First-principles data

amorphous In-Ga-Zn-O (In:Ga:Zn = 2:3:1), O atom (bonded to 1 In, 1 Ga and 1 Zn; 2.60 Å from the defect) at interstitial H (charge +1; as a hydroxyl; nearest metals Ga at 2.6 Å, Ga at 2.6 Å, In at 2.7 Å, Zn at 2.8 Å and Ga at 2.8 Å) by HSE06 on r2SCAN geometries (remark: such values missed their lab check; a learned potential made the glass; includes a lasting rearrangement of the glass) → ¹⁷O C_Q 4.28 MHz
amorphous In-Ga-Zn-O (In:Ga:Zn = 4:1:1), O atom (bonded to 3 In and 1 Zn; 3.98 Å from the defect) at interstitial H (charge +1; as a hydroxyl; nearest metals In at 2.5 Å, Zn at 2.5 Å, In at 2.6 Å, In at 2.8 Å and In at 3.0 Å) by LAK on r2SCAN geometries (remark: such values missed their lab check; a learned potential made the glass) → ¹⁷O C_Q -2.78 MHz
amorphous In-Zn oxide (In:Zn = 2:1), O atom (bonded to 3 In; 3.58 Å from the defect) at an O vacancy (charge 0; the missing O was bonded to 4 In; nearest metals In at 1.7 Å, In at 2.4 Å, In at 2.5 Å, In at 2.8 Å and Zn at 3.7 Å) by DFT-r2SCAN (remark: such values missed their lab check; a learned potential made the glass; includes a lasting rearrangement of the glass) → ¹⁷O C_Q 6.12 MHz, asymmetry parameter of the nuclear quadrupole interaction 0.43
amorphous indium gallium oxide with an atomic In:Ga ratio of 1:5, O atom (bonded to 1 In and 2 Ga; 3.95 Å from the defect) at interstitial H (charge +1; as a hydroxyl; nearest metals Ga at 2.3 Å, Ga at 2.5 Å, Ga at 2.6 Å, Ga at 3.0 Å and Ga at 3.2 Å) by HSE06 on r2SCAN geometries (remark: such values missed their lab check; a learned potential made the glass) → ¹⁷O C_Q 4.78 MHz
amorphous indium gallium oxide with an atomic In:Ga ratio of 1:2, O atom (bonded to 3 Ga at 1.82 to 1.99 Å), pristine, quenched model 4 by LAK on r2SCAN geometries (remark: such values missed their lab check; a learned potential made the glass) → ¹⁷O C_Q 4.96 MHz
amorphous In-Ga-Zn-O (In:Ga:Zn = 2:1:3), O atom (bonded to 2 In and 1 Zn; 3.32 Å from the defect) at an O vacancy holding one H (charge +1; as H on metal; the missing O was bonded to 2 In and 2 Zn; nearest metals Zn at 2.0 Å, In at 2.1 Å, In at 2.4 Å, Zn at 2.5 Å and Zn at 3.5 Å) by HSE06 on r2SCAN geometries (remark: such values missed their lab check; a learned potential made the glass) → ¹⁷O C_Q 5.40 MHz
amorphous In-Ga-Zn oxide (In:Ga:Zn = 1:1:2), O atom (bonded to 1 In, 1 Ga and 2 Zn; to 1 Ga and 2 Zn without the defect; 3.65 Å from the defect) at an O vacancy (charge +2; the missing O was bonded to 2 In and 2 Zn; nearest metals Zn at 1.8 Å, In at 2.3 Å, In at 2.3 Å, Zn at 2.8 Å and Ga at 3.3 Å) by LAK on r2SCAN geometries (remark: such values missed their lab check; a learned potential made the glass) → ¹⁷O C_Q -1.43 MHz
amorphous indium zinc oxide with an atomic In:Zn ratio of 1:3, O atom (bonded to 4 Zn; to 3 Zn without the defect; 2.83 Å from the defect) at two interstitial H from a split H2 (charge 0; as one H on metal and a hydroxyl; the metals nearest to either H are Zn at 1.6 Å, Zn at 2.3 Å, Zn at 2.4 Å, Zn at 2.4 Å and Zn at 2.6 Å) by DFT-r2SCAN (remark: such values missed their lab check; a learned potential made the glass) → ¹⁷O C_Q 2.97 MHz, asymmetry parameter of the nuclear quadrupole interaction 0.79
Ga2O3 in the amorphous phase, O atom (bonded to 3 Ga at 1.85 Å), pristine, quenched model 6 by LAK on r2SCAN geometries (remark: such values missed their lab check; a learned potential made the glass) → ¹⁷O C_Q 5.14 MHz
amorphous In-Ga-Zn-O (In:Ga:Zn = 3:2:1), O atom (bonded to 2 In and 1 Ga; 3.26 Å from the defect) at an O vacancy holding one H (charge +1; as H on metal; the missing O was bonded to 3 In; nearest metals In at 2.0 Å, In at 2.5 Å, In at 3.2 Å, In at 3.3 Å and Ga at 3.5 Å) by LAK on r2SCAN geometries (remark: such values missed their lab check; a learned potential made the glass; the sign means little, as η is near 1) → ¹⁷O C_Q 4.76 MHz
amorphous In-Ga-Zn oxide (In:Ga:Zn = 3:1:1), O atom (bonded to 2 In and 1 Zn; 2.91 Å from the defect) at an O vacancy (charge +2; the missing O was bonded to 3 In and 1 Zn; nearest metals In at 2.2 Å, In at 2.4 Å, Zn at 2.7 Å, In at 2.7 Å and Zn at 2.9 Å) by DFT-r2SCAN (remark: such values missed their lab check; a learned potential made the glass) → ¹⁷O C_Q 5.42 MHz, asymmetry parameter of the nuclear quadrupole interaction 0.28
amorphous indium zinc oxide with an atomic In:Zn ratio of 1:5, O atom (bonded to 2 In and 2 Zn; 3.60 Å from the defect) at an O vacancy (charge +2; the missing O was bonded to 1 In and 3 Zn; nearest metals Zn at 2.4 Å, Zn at 2.5 Å, Zn at 2.7 Å, Zn at 3.1 Å and In at 3.1 Å) by DFT-r2SCAN (remark: such values missed their lab check; a learned potential made the glass; includes a lasting rearrangement of the glass) → ¹⁷O C_Q -1.75 MHz, asymmetry parameter of the nuclear quadrupole interaction 0.59